Q: What does DFT-r2SCAN give for neutral Sn_{i} in PdNi2Sn4 in No. 166 (28-atom cell, μ_i = μ_i(pure element)) (remark: doubtful)?
A: The formation energy is 1.54 eV.

Task: estimate the vdW-DF-cx result for a neutral O interstitial in Y2Pt8P in Cm (33-atom cell, from the pure elements) (remark: doubtful: it includes the strain energy of another functional's geometry).
Answer: formation energy -1.83 eV

Task: estimate the DFT-HSE06 result for neutral V_{Se} in Sr2Cu3Se2O2 in No. 139 (36-atom cell, μ_i = μ_i(pure element)) (remark: doubtful: it includes the strain energy of another functional's geometry).
Answer: formation energy 2.92 eV

Task: estimate the mBEEF result for neutral V_{Bi} (site 1 of 2) in CaBi2ZrO6 in No. 146 (30-atom cell, μ_i = μ_i(pure element)) (remark: doubtful: it includes the strain energy of another functional's geometry).
Answer: formation energy 4.44 eV

Task: estimate the DFT-HSE06 result for neutral V_{Cu} in NiCu in No. 194 (36-atom simulation cell, Cu-rich chemical potentials) (remark: doubtful: it includes the strain energy of another functional's geometry).
Answer: formation energy 1.04 eV

Q: What does SevenNet-0 (machine-learned potential) give for neutral V_{Cl} in double perovskite Cs2NaSbCl6 (40-atom cell, μ_i = μ_i(pure element))?
A: The formation energy is 1.73 eV.

Q: What does rev-vdW-DF2 give for neutral V_{Al} (site 2 of 3) in GaAlAs2 in No. 1 (24-atom cell, μ_i = μ_i(pure element)) (remark: doubtful: it includes the strain energy of another functional's geometry)?
A: The formation energy is 3.47 eV.

Q: What does DFT (LDA) give for neutral O_{i} in SrInB2O6 in No. 148 (40-atom cell, μ_i = μ_i(pure element)) (remark: doubtful: it includes the strain energy of another functional's geometry)?
A: The formation energy is 0.54 eV.

Task: estimate the TM result for neutral Ge_{Te} in La5Ge2Te in No. 69 (32-atom cell, μ_i = μ_i(pure element)) (remark: doubtful: it includes the strain energy of another functional's geometry).
Answer: formation energy 1.49 eV

Task: estimate the r2SCAN+D3(BJ) result for neutral V_{Tl} in Rb2NaTlF6 in No. 225 (40-atom cell, μ_i = μ_i(pure element)) (remark: doubtful: the cell's symmetry or starting geometry may have kept it from a lower structure).
Answer: formation energy 11.23 eV

Q: What does DFT-HSE06 give for neutral V_{Ca} (next to 10 Ca and 2 Mg) in Ca5Mg in No. 189 (36-atom simulation cell, Mg-rich chemical potentials) (remark: doubtful: it includes the strain energy of another functional's geometry)?
A: The formation energy is 0.93 eV.

Q: What does DFT-PBEsol give for neutral Au_{i} in HfAuAl in No. 194 (36-atom cell, μ_i = μ_i(pure element)) (remark: doubtful: the cell's symmetry or starting geometry may have kept it from a lower structure)?
A: The formation energy is 3.12 eV.